Computed values

La6MgTe8 in No. 225 was studied in r²SCAN+rVV10, where its nearest neighbours (Mg–Te) equals 3.07 Å and its nearest neighbours (La–Te) equals 3.21 Å. Mg12InGa6 in R-3 was studied in r2SCAN, where its nearest neighbours (Mg–Ga) equals 2.89 Å and its nearest neighbours (Mg–In) equals 3.11 Å.